pristine (110) face of RuAl, ordered monolayer of the alkyne C14H26 (R-C≡CH → RCC* + ½ H2, R = dodecyl) by BEEF-vdW on rev-vdW-DF2 geometries (remark: not checked against measurements; r2SCAN+rVV10's magnetism here may be an artefact; a small difference, which magnifies errors) => incremental reaction energy per added molecule (3.19 → 3.99 nm⁻², negative if exothermic) -3.4 eV, incremental reaction energy per added molecule (3.99 → 5.32 nm⁻², negative if exothermic) -0.8 eV
rutile SnO2, clean (110) surface, ordered monolayer of the phosphonic acid C12H27O3P (R-PO(OH)2 → RPO3H* + H*, R = dodecyl, H* on a surface anion) by rev-vdW-DF2 (remark: not checked against measurements; sensitive to the slab's thickness; a small difference, which magnifies errors; at one density or more, a proton has passed between the heads, so the equation gives their average form; at one density or more, protons moved, so the layer isn't quite the equation's product) => incremental reaction energy per added molecule (2.33 → 3.11 nm⁻², negative if exothermic) -3.0 eV
(111) face of bare platinum, ordered monolayer of the carboxylic acid C12H24O3 (R-COOH → RCOO* + ½ H2, R = 11-hydroxyundecyl) by r2SCAN+rVV10 on rev-vdW-DF2 geometries (remark: not checked against measurements; a small difference, which magnifies errors) => incremental reaction energy per added molecule (3.75 → 4.28 nm⁻², negative if exothermic) -1.9 eV, incremental reaction energy per added molecule (4.28 → 5.00 nm⁻², negative if exothermic) -1.1 eV
pristine (110) face of RuO2, ordered monolayer of the alcohol C4H10O (R-OH → RO* + H*, R = butyl, H* on a surface anion) by BEEF-vdW on rev-vdW-DF2 geometries (remark: not checked against measurements; r2SCAN+rVV10's magnetism here may be an artefact; a small difference, which magnifies errors; at one density or more, without spin, though the layer may be magnetic) => incremental reaction energy per added molecule (2.55 → 3.40 nm⁻², negative if exothermic) -0.9 eV
(110) face of bare tungsten, ordered monolayer of the carboxylic acid C12H24O2 (R-COOH → RCOO* + ½ H2, R = undecyl) by r2SCAN+rVV10 on rev-vdW-DF2 geometries (remark: not checked against measurements; a small difference, which magnifies errors; at one density or more, a carboxylate has bent over, and binds through its carbon too) => incremental reaction energy per added molecule (3.54 → 4.04 nm⁻², negative if exothermic) -2.1 eV
Ta-terminated (0001) face of θ-TaN, ordered monolayer of the phosphonic acid C6H7O3P (R-PO(OH)2 → RPO3H* + ½ H2, R = phenyl) by BEEF-vdW on rev-vdW-DF2 geometries (remark: not checked against measurements; the uncoated surface has a lower, rebuilt form; a small difference, which magnifies errors; at one density or more, a packing with broken molecules is lower, so the layer may not last; at one density or more, not every molecule is bonded to the surface; at one density or more, a ring has leant over, and binds through its carbons; at one density or more, a proton has passed between the heads, so the equation gives their average form) => incremental reaction energy per added molecule (3.84 → 4.48 nm⁻², negative if exothermic) -2.8 eV
(111) face of bare rhodium, ordered monolayer of the amine C18H39N (R-NH2 → RNH2*, R = octadecyl) by r2SCAN+rVV10 on rev-vdW-DF2 geometries (remark: not checked against measurements; a small difference, which magnifies errors) => incremental reaction energy per added molecule (4.02 → 4.60 nm⁻², negative if exothermic) -1.4 eV, incremental reaction energy per added molecule (4.60 → 5.36 nm⁻², negative if exothermic) -1.3 eV
(111) face of bare gold, ordered monolayer of the phosphonic acid C6H6F9O3P (R-PO(OH)2 → RPO3H* + ½ H2, R = 1H,1H,2H,2H-perfluorohexyl) by optB88-vdW on rev-vdW-DF2 geometries (remark: not checked against measurements; without the herringbone reconstruction; a small difference, which magnifies errors) => incremental reaction energy per added molecule (2.29 → 2.75 nm⁻², negative if exothermic) -1.0 eV, incremental reaction energy per added molecule (2.75 → 3.43 nm⁻², negative if exothermic) -1.3 eV
(111) face of bare aluminum, ordered monolayer of the phosphonic acid C2H7O3P (R-PO(OH)2 → RPO3H* + ½ H2, R = ethyl) by r2SCAN+rVV10 on rev-vdW-DF2 geometries (remark: not checked against measurements; a thicker slab binds a little more weakly; a small difference, which magnifies errors) => incremental reaction energy per added molecule (3.63 → 4.15 nm⁻², negative if exothermic) -2.4 eV, incremental reaction energy per added molecule (4.15 → 4.84 nm⁻², negative if exothermic) -2.2 eV
rutile TiO2, clean (110) surface, ordered monolayer of the carboxylic acid C13H23F3O2 (R-COOH → RCOO* + H*, R = 12,12,12-trifluorododecyl, H* on a surface anion) by rev-vdW-DF2 (remark: not checked against measurements; sensitive to the slab's thickness; a small difference, which magnifies errors; at one density or more, not every molecule is bonded to the surface; at one density or more, protons moved, so the layer isn't quite the equation's product) => incremental reaction energy per added molecule (3.49 → 3.92 nm⁻², negative if exothermic) -1.2 eV
bare TiN(100), ordered monolayer of the alcohol C4H10O (R-OH → RO* + ½ H2, R = butyl) by rev-vdW-DF2 (remark: not checked against measurements; a small difference, which magnifies errors) => incremental reaction energy per added molecule (3.20 → 3.74 nm⁻², negative if exothermic) -1.3 eV, incremental reaction energy per added molecule (3.74 → 4.48 nm⁻², negative if exothermic) -1.4 eV
clean wz-ZnO(10-10) surface, ordered monolayer of the thiol C7H8S (R-SH → RS* + H*, R = benzyl, H* on a surface anion) by r2SCAN+rVV10 on rev-vdW-DF2 geometries (remark: not checked against measurements; a small difference, which magnifies errors) => incremental reaction energy per added molecule (2.39 → 2.98 nm⁻², negative if exothermic) -1.9 eV, incremental reaction energy per added molecule (2.98 → 3.98 nm⁻², negative if exothermic) -2.1 eV